| formula | symmetry | system | method | remark | result |
|---|---|---|---|---|---|
| hexagonal La2O3 | P-3m1 | Ge on La's site, net spin 1 μB at charge 0 and 0 μB at charge -1, in a metastable form at charge 0 | HISS + one-dimensional multiphonon theory with HSE06 coupling | one charge is never the lowest (negative U); the host also self-traps holes; other routes probably dominate; such values missed their lab check badly, and real capture can be far faster | direct multiphonon capture cross-section at 300 K (hole capture at charge -1) 8.9e-20 cm² |
| tetragonal strontium titanate | #140 | silver at the titanium position, M_tot = 2 μ_B at q = -1, M_tot = 1 μ_B at q = -2 | HSE06 + one-dimensional multiphonon theory | the carrier changes its orbital on the way; depends on the cell's size; may include a distortion of the host itself; from an extrapolated curve; depends on where the coupling is taken; such values missed their lab check badly, and real capture can be far faster | direct multiphonon capture cross-section at 300 K (electron capture at charge -1) 4.7e-17 cm²; direct multiphonon capture cross-section at 150 K (electron capture at charge -1) 2.4e-17 cm²; direct multiphonon capture cross-section at 450 K (electron capture at charge -1) 8.4e-17 cm²; direct multiphonon capture coefficient at 300 K (electron capture at charge -1) 5.4e-10 cm³/s; activation energy of the capture cross-section near 300 K (electron capture at charge -1) 0.03 eV |
| β-gallium oxide | #12 | bromine at the oxygen position, on O bonded to 3 Ga at 1.91 Å on average, magnetization 0 μB per cell at charge +3 and 1 μB per cell at charge +2 | DD-r²SCAN + one-dimensional multiphonon theory with HSE06 coupling | one charge is never the lowest (negative U); one vibration describes it poorly; from an extrapolated curve; other routes probably dominate; such values missed their lab check badly, and real capture can be far faster | direct multiphonon capture cross-section at 300 K (electron capture at charge +3) 5.4e-17 cm² |
| monoclinic zirconia | - | selenium at the oxygen position, O site, CN = 3 (Zr), d_avg = 2.09 Å, M = 0 μB (q = +4), 1 μB (q = +3), metastable at q = +4 | DD-r²SCAN + one-dimensional multiphonon theory with HSE06 coupling | it has rearranged away from the named sites; one charge is never the lowest (negative U); other routes probably dominate; depends on where the coupling is taken; such values missed their lab check badly, and real capture can be far faster | direct multiphonon capture cross-section at 300 K (electron capture at charge +4) 1.7e-22 cm² |
| silicon | - | platinum in an interstitial position, M_tot = 1 μ_B at q = +1, M_tot = 0 μ_B at q = 0 | DD-r²SCAN + one-dimensional multiphonon theory with HSE06 coupling | from an extrapolated curve; near or past the s-wave limit, so it only shows fast capture; such values missed their lab check badly, and real capture can be far faster | direct multiphonon capture cross-section at 300 K (hole capture at charge 0) 3e-14 cm² |
| gallium nitride | - | tantalum in an interstitial position, net spin moment: 1 μB for charge +4, 0 μB for charge +3, metastable defect configuration for charge +4 | DD-r²SCAN + one-dimensional multiphonon theory with HSE06 coupling | the same atoms are lower as another defect; an unsure charge correction; other routes probably dominate; the repulsion is overstated; such values missed their lab check badly, and real capture can be far faster | direct multiphonon capture cross-section at 300 K (hole capture at charge +3) 2.9e-23 cm² |
| α-alumina | - | lanthanum at the aluminum position, M_tot = 1 μ_B at q = +1, M_tot = 0 μ_B at q = 0 | HISS + one-dimensional multiphonon theory with HSE06 coupling | the carrier changes its orbital on the way; from an extrapolated curve; near or past the s-wave limit, so it only shows fast capture; such values missed their lab check badly, and real capture can be far faster | direct multiphonon capture cross-section at 300 K (hole capture at charge 0) 4.2e-14 cm² |
| 4H-silicon carbide | - | chlorine-hydrogen pair (Cl_C–H_i), h configuration on the C sublattice, M(q = 0) = 0 μ_B, M(q = -1) = 1 μ_B | r²SCAN + one-dimensional multiphonon theory with HSE06 coupling | a lower electronic state was found; the carrier changes its orbital on the way; depends on the cell's size; such values missed their lab check badly, and real capture can be far faster | direct multiphonon capture cross-section at 300 K (electron capture at charge 0) 5.8e-17 cm² |
| monoclinic hafnium oxide | #14 | carbon-lanthanum pair (C_O–La_Hf), on O bonded to 4 Hf at 2.20 Å on average, magnetization 1 μB per cell at charge 0 and 0 μB per cell at charge -1 | HSE06 + one-dimensional multiphonon theory | the host also self-traps holes; other routes probably dominate; such values missed their lab check badly, and real capture can be far faster | direct multiphonon capture cross-section at 300 K (hole capture at charge -1) 3.7e-24 cm²; direct multiphonon capture cross-section at 450 K (hole capture at charge -1) 9.3e-23 cm²; direct multiphonon capture coefficient at 300 K (hole capture at charge -1) 2.5e-17 cm³/s; activation energy of the capture cross-section near 300 K (hole capture at charge -1) 0.18 eV |
| wurtzite AlN | P63mc | Mn on Al's site, net spin 4 μB at charge 0 and 5 μB at charge -1 | DD-r²SCAN + one-dimensional multiphonon theory with HSE06 coupling | from an extrapolated curve; other routes probably dominate; such values missed their lab check badly, and real capture can be far faster | direct multiphonon capture cross-section at 300 K (hole capture at charge -1) 1.7e-20 cm² |
| HZO | #7 | nitrogen in an interstitial position, net spin moment: 0 μB for charge +3, 1 μB for charge +2, metastable defect configuration for charge +3 | HISS + one-dimensional multiphonon theory with HSE06 coupling | the host also self-traps holes; such values missed their lab check badly, and real capture can be far faster | direct multiphonon capture cross-section at 300 K (hole capture at charge +2) 2.4e-18 cm² |
| argutite (germanium dioxide) | - | vanadium at the germanium position, M_tot = 0 μ_B at q = +1, M_tot = 1 μ_B at q = 0 | r²SCAN + one-dimensional multiphonon theory with HSE06 coupling | other routes probably dominate; such values missed their lab check badly, and real capture can be far faster | direct multiphonon capture cross-section at 300 K (electron capture at charge +1) 7.2e-21 cm²; direct multiphonon capture cross-section at 300 K (hole capture at charge 0) 2.8e-21 cm² |
| alpha-quartz SiO2 | P3221 | Zr on Si's site next to interstitial H, net spin 1 μB at charge 0 and 0 μB at charge -1, in a metastable form at charge 0 | HISS + one-dimensional multiphonon theory with HSE06 coupling | one charge is never the lowest (negative U); the carrier moves to other atoms on the way, and a lower barrier may exist; one vibration describes it poorly; other routes probably dominate; depends on where the coupling is taken; such values missed their lab check badly, and real capture can be far faster | direct multiphonon capture cross-section at 300 K (hole capture at charge -1) 1.4e-20 cm² |
| rutile (titanium dioxide) | - | gallium at the titanium position, M_tot = 2 μ_B at q = +1, M_tot = 1 μ_B at q = 0 | HSE06 + one-dimensional multiphonon theory | depends on the cell's size; the host also self-traps holes; from an extrapolated curve; such values missed their lab check badly, and real capture can be far faster | direct multiphonon capture cross-section at 300 K (hole capture at charge 0) 7.2e-17 cm²; direct multiphonon capture cross-section at 150 K (hole capture at charge 0) 2.4e-18 cm²; direct multiphonon capture cross-section at 450 K (hole capture at charge 0) 3.2e-16 cm²; direct multiphonon capture coefficient at 300 K (hole capture at charge 0) 5.2e-10 cm³/s; activation energy of the capture cross-section near 300 K (hole capture at charge 0) 0.11 eV |